Co₄CdMgO₆ (space group P3m1), biaxially strained by +1.5% in the (0001) plane by PBE => strain component in the direction normal to (0001) -1.432 %
GeSi₅C₆ (space group P3m1), biaxially strained by -4.5% in the (0001) plane by PBE => strain component in the direction normal to (0001) 1.017 %